First-principles data

Compound & Space group & Case & Functional & Average DOS within approximately ±0.4 eV of the Fermi level [states/eV per atom] \\
\hline
SnGe$_5$ & Imm2, orthorhombic & As$_{Ge}$ center (next to 2 Ge and 2 Sn), 20% arsenic-substituted, +1.6% equibiaxial strain in (100) ∥ cubic {110} & PBE & 0.391 \\
NbZrTi$_2$Si$_4$ & Pm, monoclinic & Ge$_{Si}$ center (site 1 of 4), 6.25% Ge doping & PBE & 0.452 \\
HfTiBN & R3m, rhombohedral & - & PBEsol & 0.241 \\
W$_3$Ge$_2$Si$_4$ & I4/mmm, tetragonal & V$_{Si}$[0] center (next to 4 Ge, 1 Si and 5 W), 36-atom simulation cell & PBE & 0.293 \\